DFT (PBE) run on rhombohedral Sb (R-3m), (0001) surface, 7.4 Å film finished: E_vac − EF = 4.29 eV; vs lab value: Sb (R-3m): work function = 4.7 eV
DFT (PBEsol) run on BaFe2Se3 (Pnma), (001) surface, 4.5 Å film (remark: not the ground state) finished: total magnetic moment per atom = 1.33 μB/atom
PW91 run on rhombohedral BaCaF4(11-20) slab (R-3m, No. 166), film thickness 6.2 Å finished: electron affinity χ = 1.06 eV
DFT (PBE) run on tetragonal Ba6SiGeO10 (I-42m, No. 121) (remark: doubtful: it includes the strain energy of another functional's geometry) finished: formation energy per atom = -2.66 eV atom⁻¹
DFT-LDA run on CaV2O6 (C2/m), (110) surface, 13.7 Å film (remark: doubtful: it includes the strain energy of another functional's geometry) finished: specific surface energy = 0.68 J m⁻²
PET-OMAD-S (machine-learned potential) run on trigonal Mg2Pb3SnS6 (P3m1, No. 156), neutral S interstitial (S_i), vs. pure elements, 36 atoms/cell finished: energy of formation = 1.25 eV
rev-vdW-DF2 run on Sn2SSe (Pmc21), sheet, 1 layer finished: E_vac − E_VBM = 4.63 eV
optB88-vdW run on hexagonal TaNbN2(11-20) slab (P-6m2, No. 187), film thickness 8.9 Å finished: electronic density of states near the Fermi level (within about 0.2 eV) = 0.366 states/eV per atom